Simulation summary

| compound | symmetry | method | result |
|---|---|---|---|
| CsBrCl2 | P6_3/mmc | GGA-PBEsol | average high-frequency dielectric constant 2.426; mean long-wavelength refractive index 1.558; Δn (n_e − n_o) 0.424 |
| Al4S4TeSe | Cm | r2SCAN+D3(BJ) | calculated E_gap 1.3 eV |
| YIn3N4 | P-43m | GGA-PBEsol | enthalpy of formation -0.4 eV/atom |
| BiSbS2O2 | Cmcm | MACE-MPA-0 (machine-learned potential) | G_Hill 28.06 GPa; VRH Young's modulus 76.42 GPa; ω_max(Γ) of the simulation cell 529.5 cm^-1; ν_H 0.362; speed of sound (longitudinal, polycrystalline) 4.478 km/s; speed of sound (shear waves, polycrystal) 2.083 km/s |